First-principles data

[r2SCAN] CoTi₂Na₃O₆ in C2/m: mean distance from Co to its 6 nearest neighbours = 2.186 Å, mean distance from Ti to its 6 nearest neighbours = 1.998 Å
[r2SCAN] NiCo₂Au₃O₆ in C2/m (remark: not the ground state): mean distance from Co to its 6 nearest neighbours = 1.917 Å, mean distance from Ni to its 6 nearest neighbours = 1.987 Å